SnBi4S7 in P-3m1, point defect Cl(S) (site 2 of 4), substituted fraction x = 1/21 / hybrid DFT (HSE06) (remark: doubtful: it includes the strain energy of another functional's geometry) / energy of substitution -0.07 eV
CsClF2 in Pnnm, neutral point defect v(F), 32-atom simulation cell / HISS / theoretical energy of the lowest unoccupied state relative to the highest occupied state 4.279 eV / total spin moment per cell 1 μ_B / largest on-site spin moment 0.499 μ_B
GdBiO4 in P21/c / hybrid DFT (HSE06) / largest on-site spin moment 6.926 μ_B
ordered GaTe0.5S0.5 in C2/m / PET-OMAD-S+D3(BJ) (machine-learned potential) (remark: without LO-TO splitting) / maximum zone-center phonon frequency (no LO-TO splitting) 334 cm-1
In3N2As in Cm, neutral N vacancy (site 4 of 4), 36-atom cell, from the pure elements / DFT (PBEsol) / energy of formation 1.03 eV
LaRh2PtB in P2/m, Hf substituting for La, 1 in 6 / vdW-DF3-opt2 / DOS within ~0.4 eV of E_F 0.319 states/eV per atom
Al4N3P in Cmc2_1, point defect O(N) (site 1 of 2), substituted fraction x = 1/18 / hybrid DFT (HSE06) / energy of substitution -1.32 eV
PdPt5Ge3 in Amm2 / DFT (r2SCAN) / average distance from Pd to its 10 nearest neighbors 2.813 Å
LaRhAl11 in P-1, neutral point defect La(Al) (next to 12 Al, 1 La and 1 Rh), 26-atom simulation cell / DFT (r2SCAN) / mean outward displacement of first-shell atoms from the defect site 0.117 Å / max. displacement of host atoms 0.525 Å
ordered HfS1.5Te0.5 in Pm / rVV10 / average volume per atom 25.4 Å3/atom
Sr5As3 in P6_3/mcm, point defect Si(As), substituted fraction x = 1/12 / DFT (PBEsol) / energy of substitution 1.89 eV
MnCo3Se4 in P-43m, point defect Cu(Mn), substituted fraction x = 1/4 / DFT (r2SCAN) (remark: doubtful) / DOS within ~0.4 eV of E_F 0.600 states/eV per atom / electron spin polarization in an energy window around E_F 32.82 % / total spin moment per cell 6.445 μ_B / largest on-site spin moment 2.386 μ_B
(1 1 0)-oriented CsBr2 surface in I4/mmm, 13.8 Å thin film / HISS+SOC / theoretical band-gap energy 3.52 eV
BaMnP2Se8 in P-3, Sb substituting for P, 1 in 6 / HLE17 / total spin moment per cell 9.002 μ_B / largest on-site spin moment 3.900 μ_B
(11-20)-oriented Ru2Co surface in P-6m2, 4.0 Å thin film / HSEsol / theoretical band-gap energy 0.00 eV
Ba3NiSb2O9 in P-3m1, neutral point defect Ni(Sb), 30-atom cell, chemical potentials of the pure elements / DFT (r2SCAN) (remark: doubtful) / energy of formation 4.73 eV
Sb3AsAg4Se8 in R-3m / DFT (r2SCAN) / average volume per atom 23.3 Å3/atom
Sc3IrO in Cmcm / DFT (PBEsol) / DOS within ~0.4 eV of E_F 0.764 states/eV per atom
Cs2RbInI4 in P2/m, Br substituting for I (next to 3 Cs, 1 In and 2 Rb), 1 in 16 / DFT (PBEsol) / energy of substitution -0.37 eV
SrPtGa3 in I4mm, (100) surface, 13.1 Å film / MS0 (remark: doubtful: it includes the strain energy of another functional's geometry) / surface formation energy 1.02 J/m²
Ba3ZnN2O in P4/mmm, point defect Se(N), substituted fraction x = 1/8 / hybrid DFT (HSE06) / theoretical largest spacing between adjacent energy levels near the Fermi level 1.186 eV / theoretical energy of the lowest unoccupied state relative to the highest occupied state 0.000 eV
Ga5Al7 in C2/m, neutral point defect v(Ga) (next to 10 Al and 2 Ga), 36-atom simulation cell / hybrid DFT (HSE06) / DOS within ~0.4 eV of E_F 0.355 states/eV per atom
(0 1 0)-oriented Rb2ZnAsH surface in P2_1/m, 8.4 Å thin film / hybrid DFT (HSE06) / IP 2.68 eV
AgBS2 in C2/c / DFT (PBEsol) / hole effective mass (harmonic mean over directions) 0.696 m_0 / Voigt–Reuss–Hill shear modulus 16.27 GPa / E_Hill 41.96 GPa / ν_VRH 0.289 / polycrystalline longitudinal sound velocity 3.727 km s⁻¹